Computed values

When the point defect V_{In}^{0} (site 2 of 5) in Al3In5P7As (R3m) (64-atom cell) is calculated with r²SCAN (remark: doubtful: the moment doesn't fit the electron count, so bands are partly filled on this k-mesh), the net spin moment of the cell is 1.176 μB and the largest spin moment on one atom is 0.477 μB.